Relaxed structures from a DFT study of the ligand transfer F* + SiHCl(CH3)2 → Cl* + SiHF(CH3)2, which hands Cl to a top Mg atom (originally bonded to 5 F) on MgF2(110)

They can include metastable forms and reference structures, such as a clean host or a free molecule. Learned potentials proposed many of the starting structures, and made any amorphous part.

A slab (C2ClF96H7Mg48Si), relaxed in r2SCAN+rVV10 with the first 40 atoms held:
155
Lattice="13.0206 0 0 6.5103 12.1487 0 0 0 27.5" pbc="T T F"
F 0.002 -0.001 6
F 6.512 -0.001 6
F 6.512 3.036 6
F 13.023 3.036 6
F 6.512 6.074 6
F 13.022 6.073 6
F 6.512 9.111 6
F 13.022 9.111 6
Mg 6.51 1.518 7.135
Mg 13.02 1.518 7.135
Mg 6.51 4.555 7.135
Mg 13.02 4.555 7.135
Mg 6.51 7.592 7.135
Mg 13.02 7.592 7.135
Mg 6.51 10.629 7.135
Mg 13.02 10.629 7.135
F 2.028 1.517 7.167
F 4.482 1.518 7.162
F 8.538 1.517 7.167
F 10.992 1.518 7.162
F 4.481 4.555 7.162
F 8.538 4.554 7.167
F 10.992 4.554 7.162
F 15.048 4.555 7.167
F 4.481 7.592 7.162
F 8.538 7.591 7.167
F 10.992 7.591 7.162
F 15.048 7.592 7.167
F 8.538 10.629 7.167
F 10.992 10.629 7.162
F 15.048 10.629 7.167
F 17.503 10.629 7.162
Mg 3.255 -0.001 7.346
Mg 9.765 -0.001 7.346
Mg 3.255 3.036 7.346
Mg 9.765 3.036 7.346
Mg 3.255 6.074 7.346
Mg 9.765 6.073 7.346
Mg 9.765 9.11 7.346
Mg 16.275 9.111 7.346
F 6.508 0.001 8.548
F 6.508 3.036 8.55
F 6.508 6.074 8.547
F 6.509 9.111 8.545
F 13.018 9.11 8.545
F 13.019 0.004 8.551
F 13.019 3.036 8.567
F 13.018 6.07 8.55
F 3.249 0.003 9.257
F 9.776 0.004 9.256
F 3.249 3.041 9.261
F 9.776 3.036 9.26
F 9.776 6.069 9.258
F 16.27 6.075 9.267
F 9.768 9.111 9.255
F 16.278 9.1 9.26
Mg 6.511 0.003 10.532
Mg 3.256 1.518 10.53
F 5.213 1.518 10.532
F 7.811 1.519 10.528
Mg 9.766 1.521 10.534
Mg 6.511 3.036 10.535
F 5.216 4.551 10.536
F 7.813 4.55 10.52
Mg 9.766 4.553 10.534
Mg 6.512 6.069 10.526
Mg 13.021 6.075 10.524
F 5.218 7.589 10.544
F 7.812 7.59 10.518
Mg 9.766 7.592 10.525
F 11.721 7.596 10.525
F 14.315 7.596 10.542
Mg 6.512 9.109 10.52
Mg 13.021 9.118 10.519
F 7.812 10.63 10.52
Mg 9.766 10.63 10.525
F 11.72 10.636 10.52
F 14.317 10.635 10.522
Mg 16.277 10.629 10.524
F 18.237 10.629 10.529
Mg 6.511 12.145 10.53
F 1.295 1.52 10.56
F 11.726 1.522 10.565
Mg 13.022 3.036 10.569
F 11.724 4.548 10.556
F 14.313 4.549 10.564
Mg 3.256 4.558 10.552
Mg 16.277 7.588 10.569
F 9.758 0.003 11.795
F 3.26 3.019 11.802
F 9.759 3.04 11.815
F 3.262 6.058 11.827
F 9.758 6.078 11.802
F 9.765 9.111 11.8
F 16.276 9.139 11.8
F 9.773 12.14 11.804
F 6.506 0.01 12.521
F 6.53 3.029 12.522
F 6.56 6.052 12.508
F 12.979 6.086 12.501
F 6.557 9.108 12.501
F 12.981 9.149 12.5
F 6.521 12.126 12.515
F 13.009 3.03 12.616
Mg 3.244 3.035 13.713
Mg 9.781 3.039 13.73
Mg 9.765 6.079 13.711
F 15.022 7.614 13.745
Mg 9.767 9.111 13.708
Mg 16.277 9.109 13.727
Mg 9.769 12.142 13.715
Mg 16.277 12.144 13.702
F 15.028 4.543 13.83
Mg 3.259 6.076 13.783
F 4.514 7.605 13.756
Mg 13.022 1.449 13.935
F 2.019 1.499 13.875
F 4.477 1.515 13.917
Mg 6.513 1.524 13.94
F 8.55 1.521 13.921
F 11.005 1.505 13.871
F 4.491 4.524 13.867
Mg 6.505 4.55 13.933
F 8.549 4.558 13.933
F 11.006 4.574 13.881
Mg 13.031 4.626 13.929
Mg 6.509 7.576 13.877
F 8.54 7.593 13.912
F 10.994 7.601 13.895
Mg 13.026 7.633 13.861
Mg 6.507 10.587 13.915
F 8.54 10.618 13.908
F 10.995 10.626 13.918
Mg 13.027 10.645 13.929
F 15.044 10.644 13.884
F 17.51 10.635 13.87
F 6.512 0.003 15.079
F 6.519 3.039 15.082
F 6.477 6.086 15.062
F 13.056 6.162 15.051
F 6.477 9.067 15.062
F 13.054 9.113 15.061
F 6.512 12.079 15.068
Cl 13.016 3.044 15.735
F 16.265 6.317 15.799
H 16.266 8.805 15.85
Si 16.26 7.636 16.793
H 5.66 7.569 17.024
H 13.841 7.558 17.006
C 4.82 7.596 17.72
C 14.674 7.599 17.71
H 4.919 8.488 18.343
H 14.566 8.498 18.32
H 4.871 6.717 18.366
H 14.623 6.728 18.365

A slab (C2ClF96H7Mg48Si), relaxed in r2SCAN+rVV10 with the first 40 atoms held:
155
Lattice="13.0206 0 0 6.5103 12.1487 0 0 0 27.5" pbc="T T F"
F 0.002 -0.001 6
F 6.512 -0.001 6
F 6.512 3.036 6
F 13.023 3.036 6
F 6.512 6.074 6
F 13.022 6.073 6
F 6.512 9.111 6
F 13.022 9.111 6
Mg 6.51 1.518 7.135
Mg 13.02 1.518 7.135
Mg 6.51 4.555 7.135
Mg 13.02 4.555 7.135
Mg 6.51 7.592 7.135
Mg 13.02 7.592 7.135
Mg 6.51 10.629 7.135
Mg 13.02 10.629 7.135
F 2.028 1.517 7.167
F 4.482 1.518 7.162
F 8.538 1.517 7.167
F 10.992 1.518 7.162
F 4.481 4.555 7.162
F 8.538 4.554 7.167
F 10.992 4.554 7.162
F 15.048 4.555 7.167
F 4.481 7.592 7.162
F 8.538 7.591 7.167
F 10.992 7.591 7.162
F 15.048 7.592 7.167
F 8.538 10.629 7.167
F 10.992 10.629 7.162
F 15.048 10.629 7.167
F 17.503 10.629 7.162
Mg 3.255 -0.001 7.346
Mg 9.765 -0.001 7.346
Mg 3.255 3.036 7.346
Mg 9.765 3.036 7.346
Mg 3.255 6.074 7.346
Mg 9.765 6.073 7.346
Mg 9.765 9.11 7.346
Mg 16.275 9.111 7.346
F 6.507 0 8.547
F 6.506 3.035 8.548
F 6.507 6.073 8.548
F 6.506 9.111 8.545
F 13.016 9.11 8.546
F 13.017 0.003 8.55
F 13.017 3.035 8.566
F 13.017 6.069 8.552
F 3.253 0.014 9.263
F 9.779 0.003 9.257
F 3.254 3.033 9.272
F 9.78 3.035 9.26
F 3.253 6.062 9.259
F 9.78 6.067 9.257
F 9.772 9.112 9.253
F 16.282 9.111 9.254
Mg 6.515 0 10.525
F 7.814 1.518 10.516
Mg 9.768 1.518 10.534
Mg 6.514 3.037 10.527
F 5.218 4.556 10.543
F 7.814 4.555 10.515
Mg 9.768 4.552 10.536
Mg 6.515 6.072 10.529
Mg 13.025 6.078 10.53
F 5.214 7.589 10.529
F 7.812 7.59 10.513
Mg 9.768 7.59 10.522
F 11.725 7.594 10.533
F 14.32 7.598 10.519
Mg 16.277 7.592 10.52
Mg 6.512 9.105 10.524
Mg 13.022 9.114 10.525
F 7.808 10.623 10.521
Mg 9.767 10.633 10.526
F 11.727 10.632 10.533
F 14.323 10.629 10.513
Mg 16.278 10.628 10.525
F 18.233 10.625 10.529
Mg 6.514 12.143 10.525
F 1.293 1.521 10.568
Mg 3.258 1.526 10.576
F 5.219 1.517 10.552
F 11.727 1.521 10.564
Mg 13.024 3.037 10.566
Mg 3.258 4.547 10.56
F 11.727 4.552 10.564
F 14.315 4.552 10.56
F 3.257 3.047 11.846
F 9.756 3.033 11.813
F 9.752 6.076 11.801
F 16.273 6.096 11.794
F 9.764 9.103 11.788
F 16.273 9.114 11.801
F 9.762 12.125 11.806
F 16.262 12.142 11.801
F 6.565 3.041 12.507
F 6.549 6.075 12.514
F 13.025 6.106 12.51
F 6.513 9.087 12.507
F 13.041 9.128 12.51
F 6.495 12.111 12.503
F 13.077 12.143 12.511
F 13.005 3.042 12.607
Mg 9.796 3.034 13.727
Mg 3.259 6.08 13.701
Mg 9.767 6.075 13.712
Mg 9.773 9.106 13.695
Mg 16.283 9.112 13.712
Mg 9.76 12.143 13.73
Mg 16.277 12.141 13.709
F 2.008 1.503 13.801
F 4.507 1.493 13.793
Mg 3.268 3.044 13.815
F 4.507 4.593 13.826
Mg 6.514 1.523 13.888
F 8.554 1.518 13.938
F 11.011 1.49 13.855
Mg 13.033 1.451 13.9
F 8.556 4.544 13.934
Mg 6.515 4.551 13.92
F 11.011 4.573 13.855
Mg 13.035 4.625 13.926
F 15.036 4.592 13.851
F 4.49 7.595 13.896
Mg 6.517 7.573 13.931
F 8.545 7.591 13.911
F 10.998 7.597 13.879
Mg 13.026 7.633 13.917
F 15.054 7.608 13.903
Mg 6.519 10.585 13.902
F 8.539 10.601 13.866
F 11.004 10.619 13.865
Mg 13.022 10.647 13.922
F 15.052 10.633 13.927
F 17.509 10.626 13.894
F 6.462 0.023 15.071
F 6.478 3.023 15.057
F 6.52 6.059 15.073
F 13.015 6.137 15.063
F 6.51 9.09 15.067
F 13.009 9.141 15.07
F 6.565 12.086 15.052
Cl 12.982 3.019 15.719
F 3.36 2.997 15.831
H 10.605 12.12 15.945
H 2.257 0.178 15.981
C 3.209 0.278 16.517
H 5.9 1.932 17.2
Si 3.46 2.006 17.155
H 9.66 11.727 17.355
C 5.124 2.269 17.888
H 2.349 2.443 18.022
H 5.298 3.325 18.103
H 5.215 1.712 18.824
